When tetragonal SiO₂ [P4₁2₁2] (α-cristobalite structure, in tension along [110], other stresses relaxed) is calculated with DFT (r2SCAN) (remark: past the first instability in r2SCAN), the true stress at 14.7% tensile strain is 9.57 GPa.
We ran DFT (PBEsol) on WC [P-6m2] (WC-type structure, in uniaxial strain normal to (11-20), lateral lattice held) and found that its true stress at 36% tensile strain is 76.3 GPa.